crystal; symmetry; system; functional; remark; result
rutile GeO2; P42/mnm; interstitial Pd; r²SCAN; -; "Pd–O nearest-neighbour bond length for charge +4 1.90 angstrom; Pd–O nearest-neighbour bond length for charge +3 1.90 angstrom; Pd–O nearest-neighbour bond length for charge +2 1.91 angstrom; Pd–O nearest-neighbour bond length for charge +1 1.96 angstrom; Pd–O nearest-neighbour bond length for charge 0 2.01 angstrom"
cubic La2O3; Ia-3; Pd on La's site, on the 8a site with 6 O neighbours at a mean 2.45 Å; r²SCAN; -; "Pd–O nearest-neighbour bond length for charge -2 2.08 angstrom; off-center displacement of Pd (charge state -2) 1.28 angstrom; Pd–O nearest-neighbour bond length for charge -3 2.07 angstrom; off-center displacement of Pd (charge state -3) 1.46 angstrom"
B-Ta2O5; C2/c; Pd on Ta's site; DD-RSH-CAM; -; "Pd–O nearest-neighbour bond length for charge -2 1.93 angstrom; off-center displacement of Pd (charge state -2) 0.16 angstrom; Pd–O nearest-neighbour bond length for charge -3 2.08 angstrom; off-center displacement of Pd (charge state -3) 0.10 angstrom; Pd–O nearest-neighbour bond length for charge -4 2.14 angstrom; off-center displacement of Pd (charge state -4) 0.20 angstrom"
rhombohedral Pb2ZrTiO6 (lead zirconium titanium oxide); R3m; Pd incorporated on the Ti sublattice (Pd(Ti)); r²SCAN; -; "Pd–O nearest-neighbour bond length for charge -4 2.02 angstrom; off-center displacement of Pd (charge state -4) 1.16 angstrom"
tetragonal Zn2SnO4 (zinc tin oxide); P4122; interstitial Pd (Pd(i)); r²SCAN; this charge state isn't settled; Pd–O nearest-neighbour bond length for charge +2 2.13 angstrom